First-principles data

[DFT-HSE06] MgGaF5 (P-1, #2): mean atomic volume = 12.7 Å^3/atom
[DFT-r2SCAN] BaTiBi2 (Cmcm, #63): mean atomic volume = 33.9 Å^3/atom